Computed values

Formula & Space group & Functional & Remark & Formation energy [eV per atom] & experiment \\
\hline
GaIrTiSc & #99 & r²SCAN & - & -0.77 & - \\
RhFr$_2$F$_5$ & #123 & r2SCAN-L & doubtful: it includes the strain energy of another functional's geometry & -2.35 & - \\
LaRbKSbSe$_4$ & #10 & WC & doubtful: it includes the strain energy of another functional's geometry & -1.23 & - \\
Ga$_2$ZnAu$_3$ & #123 & r²SCAN & - & -0.09 & - \\
Ga$_2$CoV & #123 & r2SCAN+rVV10 & - & -0.21 & - \\
GaCa$_2$IO$_6$ & #146 & HSE & - & -1.78 & - \\
BeCdSSe & Pmm2 & vdW-DF3-opt1 & - & -0.77 & - \\
BaCO3 & Ama2 & r²SCAN & - & -2.40 & BaCO3 (witherite, Pnma): formation enthalpy -1216.3 kJ/mol (298 K) \\
MnCaAs & #129 & LDA & doubtful: it includes the strain energy of another functional's geometry & -0.57 & - \\
Al$_2$GaSbAs$_2$ & #44 & r²SCAN & - & -0.45 & - \\
Y2ScCu3O6 & C2/m & r²SCAN & - & -2.59 & - \\
RbInS2 & I-4m2 & RPA@r2SCAN & - & -1.20 & - \\
CaPdF5 & C2/c & r²SCAN & - & -2.63 & - \\
WTi$_3$SSe$_7$ & #6 & LDA & doubtful: it includes the strain energy of another functional's geometry & -0.91 & - \\
Zr5Zn & P4/mmm & PET-MAD-S 1.6 (machine-learned potential) & - & -0.08 & - \\
Sb$_3$AlAs$_4$ & #156 & PET-OMAD-S (machine-learned potential) & - & 0.07 & - \\